crystal & space group & functional & gap slope with pressure [meV/GPa] & computed gap slope with log volume [eV] & computed least direct gap slope with log volume [eV] & log moment slope with log volume & hydrostatic bulk modulus [GPa] \\
\hline
C3H9Cl3MnN2O2 & Pca21 & r2SCAN+U+rVV10 & 23.0 & -0.45 & -0.44 & 0.01 & 19.8 \\